We ran DD-RSH-CAM on As on N's site in h-BN (P63/mmc) and found that its nearest-neighbor As-B distance (charge state -1) is 1.92 angstrom, its As dopant offset from the lattice site at q = -1 is 1.17 angstrom, its nearest-neighbor As-B distance (charge state -2) is 1.96 angstrom and its As dopant offset from the lattice site at q = -2 is 1.28 angstrom.